* χ-WCo3, under biaxial strain of -3% in the (10-10) plane: CHGNet 0.3.0 (machine-learned potential) strain energy 22.38 meV per atom, average in-plane stress (tensile positive) -10.54 GPa